Simulation summary

PBE+D3(BJ) gives an isolated sheet of Sn₂GeTe₃Se₃ (remark: doubtful: it includes the strain energy of another functional's geometry) an alloy formation energy referenced to the corresponding Sn₂GeSe₆ and Sn₂GeTe₆ sheets of 27.46 meV atom⁻¹.